DFT results

Calculations on CsCr5Se8 (C2/m) with r2SCAN yield a minimum directional electron effective mass of 0.74 m_e, a m*e along the heaviest axis of 6.50 m_e, an electron effective mass for density of states calculations of 1.75 m_e, an energy separation to the next conduction band at the CBM of 0.28 eV, a minimum energy separation to the next conduction band for states near the CBM of 0.18 eV and a lowest hole effective mass in any crystal direction of 0.71 m_e.
Calculations on Sr(OH)2·H2O (Cm, No. 8) with r2SCAN+rVV10 yield a minimum directional electron effective mass of 0.47 m_e, a m*e along the heaviest axis of 0.50 m_e, an electron effective mass for density of states calculations of 0.48 m_e, an energy separation to the next conduction band at the CBM of 3.52 eV, a minimum energy separation to the next conduction band for states near the CBM of 3.35 eV and a lowest hole effective mass in any crystal direction of 4.95 m_e.